trigonal ZrTi2S4Se2 in #156, -1% biaxial strain in the (0001) plane | LDA | density of states within about 0.2 eV of the Fermi level: 0.259 states/eV per atom | energy relative to the unstrained cell: 2.053 meV/atom | mean in-plane stress, positive in tension: -1.524 GPa
trigonal In3NAs2 in #156, +2% biaxial strain in the (10-10) plane, other dimensions held | MS0 | density of states within about 0.2 eV of the Fermi level: 0.120 states/eV per atom | energy relative to the unstrained cell: 7.359 meV/atom | mean in-plane stress, positive in tension: 2.804 GPa
rhombohedral InZr2N in #160 | MS-B86bl | density of states within about 0.2 eV of the Fermi level: 0.427 states/eV per atom | mean Fermi velocity: 4.059 10⁵ m/s
orthorhombic Al2ZnAgCa in #44 | BLYP | density of states within about 0.2 eV of the Fermi level: 0.468 states/eV per atom
monoclinic Ta2Se3 in #11, -2% biaxial strain in the (010) plane | r2SCAN+SOC | density of states within about 0.2 eV of the Fermi level: 0.363 states/eV per atom | energy relative to the unstrained cell: 8.035 meV/atom | mean in-plane stress, positive in tension: -3.304 GPa
monoclinic Pb2Ge3 in #12 | HSE | density of states within about 0.2 eV of the Fermi level: 0.106 states/eV per atom
monoclinic Al3GaN3As in #6, +1.6% uniaxial strain along [100], other dimensions held | MS-PBEl | density of states within about 0.2 eV of the Fermi level: 0.068 states/eV per atom | energy relative to the unstrained cell: 2.974 meV/atom | uniaxial stress, positive in tension: 4.391 GPa
orthorhombic Mn2B2Si in #65 | LDA | density of states within about 0.2 eV of the Fermi level: 0.495 states/eV per atom
hexagonal AgLaAs in #194 | optB88-vdW | density of states within about 0.2 eV of the Fermi level: 0.817 states/eV per atom
BaCd2 in Fd-3m, on the lattice of BaIn2 | HISS | density of states within about 0.2 eV of the Fermi level: 0.790 states/eV per atom
tetragonal AgSbSn2 in #123 | r²SCAN | density of states within about 0.2 eV of the Fermi level: 0.526 states/eV per atom | mean Fermi velocity: 9.336 10⁵ m/s
FePb2 in P42/mnm | LDA (remark: not the ground state) | density of states within about 0.2 eV of the Fermi level: 1.345 states/eV per atom | spin polarisation near the Fermi level: -54.39 % | largest spin moment on one atom: 2.344 μB
orthorhombic NbW2 in #63, +2.4% biaxial strain in the (100) plane | GGA-PBEsol | density of states within about 0.2 eV of the Fermi level: 0.455 states/eV per atom | energy relative to the unstrained cell: 28.49 meV/atom | mean in-plane stress, positive in tension: 11.34 GPa
MnRh2Al3 in P4/mmm, +3% biaxial strain in the (110) plane, other dimensions held | TPSS | density of states within about 0.2 eV of the Fermi level: 0.327 states/eV per atom | spin polarisation near the Fermi level: -7.40 % | largest spin moment on one atom: 2.666 μB
orthorhombic ZnTa2Ti3 in #65 | rSCAN (remark: doubtful: the cells may differ in a second way, such as a distortion that only some of them made, so their differences needn't come from the stated change) | density of states within about 0.2 eV of the Fermi level: 1.131 states/eV per atom
delafossite CoPtO2 | optB88-vdW (remark: doubtful: the average over energy may be far from the value at the Fermi level itself, and can even change the other way) | density of states within about 0.2 eV of the Fermi level: 0.204 states/eV per atom